r2SCAN+rVV10 predicts that the band of the Si-O stretch of OH bonded to Si (mixed with the motion of the slab's own bonds; one mode per cell) at the reacting site before the step O-HfCl3* + H → O-HfCl2* + HCl (earlier: HfCl4 binds at O-H and loses Cl as HCl) on SiO2(101) (α-cristobalite, 4.9 single silanols/nm²) (cell area 1.6 nm²) has a mean bond length ⟨r⟩ of the stretching bonds of 1.634 Å, a Cartesian interatomic force constant along the bond of 25.3 eV/Å² and an assigned motion's contribution to the vibrational band of 73 %.